DFT-HSE06 predicts that the (v_{C}–S_{C}) defect complex in cubic diamond (carbon) (charge -1, spin 1/2, about D3d symmetry, nucleus: C with 4 C at 1.53 to 1.55 Å, 4.08 Å from the atom with the most spin, mean of 12 alike) has an isotropic ¹³C hyperfine coupling a of 4.29 MHz, an axial ¹³C hyperfine coupling b (A∥ = a + 2b) of 0.42 MHz, a net spin on the atom (in its Voronoi cell) of 0.003 electrons, a net s spin on the atom (in its PAW sphere) of 0.001 electrons and a net p spin on the atom (in its PAW sphere) of 0.002 electrons. PBEsol on HSE06 geometries predicts that a Se_{C} center in 4H-carborundum (space group #186) (4H polytype, charge +1, spin 1/2, on the hexagonal site of C, about Cs symmetry, nucleus: C with 4 Si at 1.85 to 1.89 Å, 4.4 Å from the atom with the most spin, mean of 3 alike) has an isotropic ¹³C hyperfine coupling a of 20.6 MHz, an axial ¹³C hyperfine coupling b (A∥ = a + 2b) of 0.82 MHz and a net spin on the atom (in its Voronoi cell) of 0.010 electrons.